Simulation summary

With DD-r2SCAN, we obtain for Ge incorporated on the N sublattice (Ge_N) in GaN (M_tot = 3 μ_B at q = +2, M_tot = 2 μ_B at q = +1, metastable state at q = +1) (remark: such values missed their lab check) a relaxation energy (charge +2, from the geometry of charge +1) of 0.53 eV, a Huang Rhys factor (charge +2, from the geometry of charge +1) of 14, an effective phonon energy (charge +2, along the +2/+1 configuration coordinate) of 32 meV, a relaxation energy (charge +1, from the geometry of charge +2) of 0.58 eV, a Huang Rhys factor (charge +1, from the geometry of charge +2) of 14 and an effective phonon energy (charge +1, along the +2/+1 configuration coordinate) of 35 meV.
With transition-state theory on optB88-vdW//r2SCAN+rVV10, we obtain for the reaction [C4H9O3P]H* + HfCl4 → [C4H9O3P]HfCl3* + HCl at a full inhibitor layer of butylphosphonic acid (bound by BuPO3H2 + OH* → PC4H10O3* + H2O; 3.4 per nm²) on amorphous SiO2 with 4.1 OH per nm² (1.45 nm² cell, gas at 10 Pa) (remark: not checked against measurements; an unconfirmed saddle; one patch of a glass that a learned potential made; the slab has a lower form; with estimated vibrations) a Arrhenius activation energy of the reaction from the adsorbed state (250 °C) of 0.80 eV, a log10 of the rate constant of the reaction from the adsorbed state in s⁻¹ (250 °C) of 5.4 and a log10 of the reaction probability per collision (250 °C) of 0.0.
With PBEsol on r2SCAN+rVV10 geometries, we obtain for perovskite PbZrO3 (stress-free, space group R3c, pseudocubic axes a ≤ b ≤ c) (remark: this method missed its lab check) an optical permittivity along a of 6.25, an optical permittivity along b of 6.25 and an optical permittivity along c of 6.24.
With RPBE//rev-vdW-DF2, we obtain for the reaction SiHCl3* → SiCl3* + H* on Si-terminated hexagonal MoSi2(10-11) (remark: DFT didn't follow the whole path) an energy of the transition state relative to the gas-phase reactant of 0.86 eV.
With PBEsol ΔSCF on r2SCAN+rVV10 geometries, we obtain for a C atom (bonded to 3 H and C) of intact adsorbed Pt(MeCp)Me3 on clean TiN(100) (adsorbate coverage of 0.86 per nm²) (remark: not checked against measurements; partly dissociated, with a bond stretched by over 18%) a core-level C 1s binding-energy shift (relative to C bonded to 3 H and C in gaseous Pt(MeCp)Me3, after adding the adsorbate-free surface's work function) of -2.28 eV.
With PBE0-D3(BJ) on r2SCAN+rVV10 geometries, we obtain for the reaction B-O + H2 → B-H + H-O of one molecule with one B-O bond in borophosphosilicate glass with three B and two P to 14 Si (modelled as Si28B6P4O75) (at one 1.37 Å bond picked as typical, with the attacked B bonded to 3 O, and the leaving O to 1 B and 1 Si at an angle of 138° to the bond) (remark: the same calculation in r2SCAN+rVV10 missed its lab check on reaction energies; the glass is a bond-switching model) a reaction energy (from the free gas and the empty glass, negative if favourable) of 0.89 eV.
Calculations on an O atom (neighbours Ga at 1.85 Å (which has 4 O), Ga at 1.86 Å (4 O), Ga at 1.88 Å (5 O); 2.97 Å from the defect) at an O vacancy holding one H (charge +1; as H on metal; the missing O was bonded to 3 Ga; nearest metals Ga at 1.9 Å, Ga at 2.3 Å, Ga at 2.3 Å, Zn at 2.5 Å and Ga at 3.4 Å) in a-InGaZnO (In:Ga:Zn = 1:2:1) with LAK ΔSCF on r2SCAN geometries (remark: not checked against measurements; a learned potential made the glass; without the cell's charged background, about 0.2 eV higher per unit of positive charge) yield a core-level O 1s binding-energy shift (relative to its element's mean in the defect-free film) of 0.36 eV.
Calculations on an In atom (with a share of the trapped electrons; neighbours O at 2.14, 2.18, 2.29 and 2.54 Å; nearest metal In at 2.86 Å; 1.94 Å from the defect) at an O vacancy (charge 0; the missing O was bonded to 3 In; nearest metals In at 1.9 Å, In at 2.1 Å, In at 2.4 Å, Ga at 3.3 Å and Ga at 3.6 Å) in amorphous InGaZnO4 of low density (4.75 g/cm³) with r2SCAN ΔSCF (remark: not checked against measurements; a learned potential made the glass) yield a core-level In 3d binding-energy shift (relative to its element's mean in the defect-free film) of 0.32 eV.
With r2SCAN-D4//ωB97X-D3(BJ), we obtain for cleavage of the InCl–F bond in gas-phase InFCl (remark: not checked against measurements) a bond dissociation energy at 0 K of 2.89 eV.
With ωB97M-V//ωB97X-D3(BJ), we obtain for the gas-phase dissociative electron attachment e⁻ + GeMe3(CF3) → GeMe3⁻ + CF3 (remark: not checked against measurements) a thermochemical threshold energy at 0 K of 2.39 eV.
With ωB97M(2)//PBE0-D3(BJ), we obtain for the gas-phase reaction Co(Me-amd)3 → Co(Me-amd)2 + Me-amd (Me-amd: N,N'-dimethylacetamidinato) (remark: not checked against measurements; the functionals disagree widely; far from the other functionals; a ground state's spin is unsure) a bond dissociation enthalpy at 298 K of 262.1 kJ/mol.
With r2SCAN on r2SCAN+rVV10 geometries, we obtain for a surface Mo atom (bonded to H and 10 Mo, and to Si of the adsorbate; level with the adsorbate-free surface's top heavy atom; one of 2 alike) beside intact adsorbed SiH2Cl2 on bare Mo(110) surface (adsorbate coverage of 0.89 per nm²) (remark: at best metastable, as a reacted form is lower) a Bader charge of Mo (ground state) of 0.13 e and a Bader charge of Mo (with the core hole, counting its charge) of -0.35 e.
With ωB97M-V//ωB97X-D3(BJ), we obtain for the gas-phase fragmentation [Co(CO)(NO)(PH₃)]⁺ → [Co(CO)(NO)]⁺ + PH₃ (remark: not checked against measurements; unsure, as CCSD(T) disagrees; spin-contaminated) a dissociation energy at 0 K of 1.56 eV.
With DFT (PBEsol), we obtain for polar orthorhombic (Pca21) Hf0.5Zr0.5O2 with Ta on 6.25% of the cation sites and N on 3.12% of the anion sites (stress-free, one quasi-random Hf15Zr15Ta2O62N2 cell, single domain, axis 1 the long one and 3 along the polarization as counted from fluorite) (remark: not checked against measurements) a piezoelectric constant e33 of -1.33 C/m², a piezoelectric constant e31 of -1.67 C/m², a piezoelectric constant e32 of -1.59 C/m², a piezoelectric constant e15 of -0.31 C/m² and a piezoelectric constant e24 of 0.75 C/m².
With r2SCAN ΔSCF on r2SCAN+rVV10 geometries, we obtain for an F atom (in F2S; bonded to S; one of 2 alike) of reacted SF6 (split into F2S (on Ta) and 4 × F (on Ta)) on distorted form of the adsorbate-free c-TaN(100) surface (adsorbate coverage of 0.65 per nm²) (remark: not checked against measurements; the thin slab distorts; the surface is metastable, as it has a lower form; the slab is probably too thin, so it may be 0.4 eV off; other products may be lower) a core-level F 1s binding-energy shift (relative to F bonded to S in gaseous SF6, after adding the adsorbate-free surface's work function) of -5.50 eV, an initial-state part of the F 1s shift (relative to F bonded to S in gaseous SF6, after adding the adsorbate-free surface's work function) of -1.52 eV and a final-state (screening) part of the F 1s shift (relative to F bonded to S in gaseous SF6, after adding the adsorbate-free surface's work function) of -3.98 eV.
Calculations on Ru(EtCp)2 adsorbed on bare Ru(0001) (adsorbed as the whole molecule, 0.99 per square nanometre) with r2SCAN+rVV10 (remark: at best metastable, as a reacted form is lower in r2SCAN+rVV10) yield a deformation energy of the surface of 0.08 eV, a deformation energy of the adsorbate of 0.58 eV, an interaction energy of the deformed adsorbate and surface of -2.32 eV and a nonlocal dispersion term of the adsorption energy of -1.06 eV.
Calculations on the reaction 13/5 Al(CH3CH(CH2)CH3)3(g) + Ni(CH2CHCH2)Cp(g) → NiAl(s) + 8/5 AlCp(g) + 39/5 CH3C(CH2)CH3(g) + 49/10 H2(g) with ωB97M(2) with measured sublimation enthalpies and rev-vdW-DF2's formation energy of the solid (remark: the same calculation in ωB97M-V missed its lab check) yield a reaction enthalpy at 298 K of 6.05 eV.
Calculations on a single gas-phase pair of neutral Co atoms (lowest-energy state found, with respect to the isolated atoms) with scalar-relativistic LDA (remark: not checked against measurements) yield an interaction energy (1.2 Å apart) of 17.32 eV, an interaction energy (1.3 Å apart) of 8.076 eV, an interaction energy (1.4 Å apart) of 2.867 eV, an interaction energy (1.5 Å apart) of -0.469 eV, an interaction energy (1.6 Å apart) of -2.463 eV and an interaction energy (1.8 Å apart) of -4.035 eV.
Calculations on Ga-doped 3C-SiC (F-43m, 7.6×10²⁰ cm⁻³, 1.56% of C sites substituted) (periodic neutral impurities, r2SCAN lattice of the undoped host, spin-orbit coupling neglected) with TASK on r2SCAN geometries (remark: not checked against measurements) yield a theoretical mean energy of the lowest majority-spin impurity band in the gap (above the valence band edge) of 0.75 eV, a theoretical bottom of the lowest majority-spin impurity band in the gap (above the valence band edge) of 0.58 eV, a theoretical top of the lowest majority-spin impurity band in the gap (above the valence band edge) of 1.21 eV, a filling of the lowest majority-spin impurity band in the gap of 100 %, a share on Ga of the lowest majority-spin impurity band in the gap of 31 % and a share on Ga's neighbors of the lowest majority-spin impurity band in the gap of 25 %.
Calculations on wurtzite AlN ((0001) film at +3% biaxial strain) with r2SCAN meta-GGA (remark: not checked against measurements) yield a static permittivity perpendicular to c (at fixed strain) of 8.35 and a static permittivity along c (at fixed strain) of 9.76.
With r2SCAN meta-GGA, we obtain for a Ga atom (bonded to 4 O; 3.35 Å from the defect) at interstitial H (charge -1; as H on metal; nearest metals In at 1.7 Å, Ga at 2.5 Å, Ga at 2.6 Å, Zn at 3.2 Å and Ga at 3.3 Å) in a-InGaZnO (In:Ga:Zn = 2:2:1) (remark: not checked against measurements; a learned potential made the glass; usually not the lowest form at this charge; includes a lasting rearrangement of the glass; without the cell's charged background, about 0.2 eV higher per unit of positive charge; with the core hole its sign may differ) an initial-state Ga 1s binding-energy shift (relative to its element's mean in the defect-free film) of -0.33 eV and an initial-state Ga 1s binding-energy shift (relative to the same atom without the defect) of -0.09 eV.
Calculations on the aqueous cleavage of the Si-O bond of Si(OH)2-O in the ring Si(OH)2O(SiH2O)4 (a cluster model of SiO2) by HF2⁻ (3 additional explicit H₂O, etchant at 1 mol L⁻¹, associative reaction path) with ωB97M-V/SMD//B3LYP-D4 (remark: this method missed its lab check; the change with temperature is unreliable) yield a Gibbs energy barrier at 80 °C (largest rise from the reactants or any minimum reached first) of 59.4 kJ/mol and a log10 of the Eyring rate per bond in s⁻¹ (80 °C, 1 mol/L of etchant) of 4.1.
Calculations on adsorbed Ta cluster of size n = 2 on an isolated MoS₂ monolayer with a 1/16 fraction of S vacancies in its top S plane (lowest-energy geometry found, no chemical reaction with the support) with r2SCAN+rVV10 (remark: this method missed its lab check; rests on an intact structure that is metastable against reacting with the surface; the flat form isn't level) yield an energy per atom relative to the bulk metal of 2.54 eV and a binding energy per atom against free atoms (positive if bound) of 5.77 eV.
Calculations on the gas-phase reaction RhI2 → RhI + I with a collision-limit estimate on ωB97M(2)//PBE0-D3(BJ) (remark: not checked against measurements; a ground state's spin is unsure; spin-orbit coupling is treated only roughly) yield a log10 of an upper bound on the high-pressure rate constant in s⁻¹ (200 °C) of -5.3, a log10 of an upper bound on the high-pressure rate constant in s⁻¹ (300 °C) of -1.5 and a log10 of an upper bound on the high-pressure rate constant in s⁻¹ (400 °C) of 1.1.